First-principles data

1. ScCa2BiO6 [R3]: DFT (r2SCAN) heat of formation -2.7 eV atom⁻¹
2. rhombohedral LaYLuAlO6 [R3, No. 146]: DFT (LDA) (remark: doubtful: it includes the strain energy of another functional's geometry) heat of formation -3.8 eV atom⁻¹
3. tetragonal YNi2Al [P4/mmm, No. 123]: DFT (r2SCAN) heat of formation -0.4 eV atom⁻¹
4. hexagonal NaAlAsH [P6_3mc, No. 186]: DFT (PBEsol) heat of formation -0.4 eV atom⁻¹
5. orthorhombic SnNbGe2 [Pmc2_1, No. 26]: DFT (r2SCAN) heat of formation 0.0 eV atom⁻¹
6. BaSr3H4N4 [Imm2]: rev-vdW-DF2 heat of formation -0.8 eV atom⁻¹
7. monoclinic Ba2Ga2O5 [C2/m, No. 12]: SevenNet-l3i5 (machine-learned potential) heat of formation -2.2 eV atom⁻¹
8. tetragonal In2CO [I-42d, No. 122]: DFT (LDA) heat of formation -0.2 eV atom⁻¹
9. orthorhombic PbGeS2 [Amm2, No. 38]: rev-vdW-DF2 heat of formation -0.5 eV atom⁻¹
10. orthorhombic Ta3Ga [Pmmn, No. 59]: DFT (PBEsol) heat of formation 0.0 eV atom⁻¹
11. orthorhombic ordered Hf0.5Ti0.5RuO4 [Cmmm, No. 65]: DFT (LDA) heat of formation -2.4 eV atom⁻¹
12. Ta2NbRh9 [P-3m1]: BEEF-vdW heat of formation -0.6 eV atom⁻¹
13. monoclinic ordered CsGaSe0.5Te1.5 [C2, No. 5]: SevenNet-l3i5 (machine-learned potential) heat of formation -0.8 eV atom⁻¹
14. monoclinic ordered LiScS0.5Te1.5 [C2, No. 5]: DFT (r2SCAN) heat of formation -1.4 eV atom⁻¹
15. hexagonal LaCu2Ni3 [P6/mmm, No. 191]: DFT (PBEsol) heat of formation -0.2 eV atom⁻¹; vs experimental value: formation enthalpy -128.3 kJ/mol (298 K)
16. trigonal Sr3OS2 [P-3m1, No. 164]: hybrid DFT (HSE06) heat of formation -2.4 eV atom⁻¹
17. PtSi2 [Fm-3m]: hybrid DFT (HSE06) heat of formation -0.5 eV atom⁻¹
18. Cr7Ir [I4/mmm]: DFT (r2SCAN) (remark: doubtful) heat of formation 0.0 eV atom⁻¹
19. orthorhombic ZrMoSi4C6 [Pmm2, No. 25]: WC (remark: doubtful: it includes the strain energy of another functional's geometry) heat of formation 0.0 eV atom⁻¹
20. SrZnP [C2/m]: DFT (r2SCAN) heat of formation -0.9 eV atom⁻¹
21. monoclinic ordered Mg0.25Zn0.75Se [Pm, No. 6]: PET-OMat-S (machine-learned potential) heat of formation -0.8 eV atom⁻¹
22. CoNiCu2 [I-4m2]: DFT (r2SCAN) heat of formation 0.1 eV atom⁻¹
23. orthorhombic ScAl4P3Se3 [Pmm2, No. 25]: r²SCAN+D3(BJ)-ATM heat of formation -0.9 eV atom⁻¹
24. tetragonal YNi2GeP [I4mm, No. 107]: DFT (r2SCAN) heat of formation -0.9 eV atom⁻¹